DFT results

Compound	Space group	Case	Theory	Remark	Polycrystalline transverse sound velocity [km s⁻¹]	Θ_D (elastic) [K]
OsRuN4	P2/m	1 + 1 superlattice	HSE06 hybrid DFT	-	4.667	745.0
ordered Rb0.5K0.5O	Aem2	SL with (m, n) = (1, 1)	DFT (PBEsol)	-	2.120	259.9
ordered Si0.5Ge0.5S2	I-4	SL with (m, n) = (1, 1)	optB88-vdW	doubtful: it relaxed to a cell whose proportions differ from the given one's by over 8%	2.670	310.2
ordered SrMg0.5Zn0.5PF	P-4m2	SL with (m, n) = (1, 1)	WC	-	2.987	373.1
MgTaPtAu	P4mm	1 + 1 superlattice	DFT (PBEsol)	-	2.112	277.1
Ni2TeSe3S3	P31m	SL with (m, n) = (1, 1)	DFT (PBEsol)	-	2.015	256.4
Zr2PdAuGa2	P-6m2	SL with (m, n) = (1, 1)	HSE06 hybrid DFT	-	2.454	313.9
ordered TiMg0.5Zn0.5Ga	P-6m2	SL with (m, n) = (1, 1)	DFT (PBEsol)	-	3.562	468.1